Simulation summary

compound	system	theory	remark	integrated s spin density within the atom's PAW sphere [electrons]	p component of the local spin magnetization in the PAW sphere [electrons]	local d spin magnetization in the PAW sphere [electrons]
a-InGaZnO₄ (low density, 5.24 g/cc)	In atom (neighbours O at 2.10, 2.14, 2.15 and 2.24 Å; nearest metal Zn at 3.09 Å; 2.32 Å from the defect) with the most spin in its sphere at an O vacancy (charge +1; the missing O was bonded to 1 In, 1 Ga and 1 Zn; nearest metals In at 2.3 Å, Zn at 2.6 Å, Zn at 2.8 Å, Ga at 2.9 Å and In at 3.1 Å)	HSE06 on r²SCAN geometries	a learned potential made the glass; it may ionize in a larger cell; this form is never the stable one in HSE06	0.204	0.068	0.004